At the r2SCAN+D3(BJ) level, C₄H₁₂Br₄FeP [F4̄3m] shows a lattice constant a of 11.00 Å, a density of 2.329 g/cm³, a mean distance to the nearest neighbour of 1.407 Å, a shortest distance from Fe to its first shell of neighbours of 2.346 Å and a longest distance from Fe to its first shell of neighbours of 2.346 Å.